Computed values

When heavily indium-doped 3C-SiC (F-43m) with 1.56% carbon-site substitution (7.6×10²⁰ cm⁻³) (periodic array of neutral dopants, at the undoped r2SCAN lattice, no spin-orbit coupling) is calculated with TASK on r²SCAN geometries (remark: not checked against measurements), the projection of the CBM state onto In is 2.1 % and the CBM spin splitting (minority − majority) is 0.011 eV.